{"formula": "rhombohedral N₃S₃F₃", "sg": "R-3", "xc": "r²SCAN+rVV10", "mean electron mass [electron masses]": 3.40}
{"formula": "C18H54B2P2Si4", "sg": "P-1", "xc": "r²SCAN+rVV10", "mean electron mass [electron masses]": 0.77}
{"formula": "triclinic NaNiCl₄", "sg": "P-1", "xc": "r²SCAN+U+rVV10", "mean electron mass [electron masses]": 2.00}
{"formula": "monoclinic CsTlGeOS₂", "sg": "C2/m", "xc": "r²SCAN+rVV10", "mean electron mass [electron masses]": 0.77}
{"formula": "rhombohedral KBiZn₂Cl₈", "sg": "R-3", "xc": "r²SCAN+rVV10", "mean electron mass [electron masses]": 1.10}
{"formula": "monoclinic Na₂Fe₃F₈", "sg": "C2/m", "xc": "r²SCAN+U", "mean electron mass [electron masses]": 0.57}
{"formula": "triclinic C₉H₁₀ClNO₂", "sg": "P-1", "xc": "r²SCAN+rVV10", "mean electron mass [electron masses]": 11.00}
{"formula": "cubic ZrAuGa", "sg": "F-43m", "xc": "r2SCAN", "mean electron mass [electron masses]": 0.48}
{"formula": "triclinic C₂₆H₃₂N₆NiO₈", "sg": "P-1", "xc": "r²SCAN+rVV10", "mean electron mass [electron masses]": 33.00}
{"formula": "orthorhombic C₄H₄N₂O₂", "sg": "Pbca", "xc": "r²SCAN+rVV10", "mean electron mass [electron masses]": 2.40}
{"formula": "orthorhombic BaSrAuN", "sg": "Cmcm", "xc": "r²SCAN+rVV10", "mean electron mass [electron masses]": 0.43}
{"formula": "tetragonal Hg₂GeS₄", "sg": "I-42m", "xc": "r²SCAN+rVV10", "mean electron mass [electron masses]": 0.20}